First-principles data

crystal, symmetry, system, theory, calculated max. energy gap near EF [eV], calculated energy separation between the highest filled and lowest empty states [eV]
monoclinic Sb6SeTe8, No. 8, -, r2SCAN+D3(BJ), 0.352, 0.352
orthorhombic AlTaO4, No. 60, "neutral vacancy on the tantalum sublattice (V_Ta), 48-atom simulation cell", DFT-PBEsol, 2.268, 0.080
gahnite (ZnAl2O4), -, "neutral lithium interstitial (Li_i), 28-atom simulation cell", DFT-PBEsol, 4.238, 0.000
trigonal Al2BAs3, No. 156, "substitutional phosphorus on the arsenic site (P_As) (next to 1 B), 1/12 substitution", PBE0@PBE, 1.982, 1.982
monoclinic Ge2SiN4, No. 6, "substitutional antimony on the germanium site (Sb_Ge) (site 2 of 4), 1/8 substitution", PBEsol+D3(BJ), 1.453, 0.000
monoclinic ordered Ge0.75Si0.25O2, No. 12, "substitutional gallium on the germanium site (Ga_Ge) (site 1 of 2), with 16.7% gallium", PBE+D3(BJ), 2.041, 0.000
cristobalite-type BPO4, No. 82, "substitutional cadmium on the boron site (Cd_B), 1/5 substitution", optB88-vdW, 5.116, 0.000
rhombohedral ordered Ge0.5Si0.5C, No. 160, -, HSE06@PBE, 1.116, 1.116
monoclinic Ge2Si, No. 12, "substitutional aluminum on the silicon site (Al_Si), with 12.5% aluminum", SCAN, 0.522, 0.000
rhombohedral BiAlO3, R3c, -, DFT-PBEsol, 2.791, 2.791
In3GaAl2P6, P3m1, "Sn substituting for P (site 4 of 6), 4.17% Sn", HSEsol, 0.357, 0.000
monoclinic Al4P2AsSb, No. 6, -, HSE06+D3(BJ), 1.324, 1.324